Simulation summary

elementary step BH2N(C(CH3)(NCH3))(CH3)* → BHN(C(CH3)(NCH3))(CH3)* + H* on the (111) surface of rhodium | optB88-vdW//rev-vdW-DF2 (remark: the same calculation in rev-vdW-DF2 missed its lab check; a lower, chelated state may have been missed) | activation barrier from the adsorbed reactant: 0.03 eV
CCCHO* → HCO* + C2* on Ir(100) | optB88-vdW//rev-vdW-DF2 (remark: the same calculation in rev-vdW-DF2 missed its lab check) | activation barrier from the adsorbed reactant: 0.80 eV